First-principles data

LAK on r²SCAN geometries run on indium gallium oxide (amorphous, 3 In per 1 Ga), O atom (bonded to 4 In; 3.64 Å from the defect) at an O vacancy holding two H (charge +2; as one H on metal and a hydroxyl; the missing O was bonded to 1 In and 2 Ga; nearest metals Ga at 1.7 Å, Ga at 2.2 Å, In at 2.4 Å, In at 3.2 Å and Ga at 3.4 Å) (remark: such values missed their lab check; a learned potential made the glass; includes a lasting rearrangement of the glass) finished: quadrupole coupling C_Q of ¹⁷O = 2.96 MHz